DFT results

* H-phase AlTi2C, -1% equibiaxial strain in (0001): GGA-PBEsol DOS within ~0.2 eV of EF 0.348 states/eV per atom, strain energy 3.120 meV/atom, mean biaxial stress (tension positive) -3.700 GPa